Simulation summary

According to PW6B95-D3(BJ)//ωB97X-D3(BJ), the gas-phase silylation RuF5 + Si2H6 → Ru(SiH3)F4 + SiH3F (remark: not checked against measurements; spin-contaminated; a species has a lower, rearranged form; a species is a high-lying doublet, not what would really form) has an enthalpy change from reactants to products at 298 K of -241.5 kJ/mol.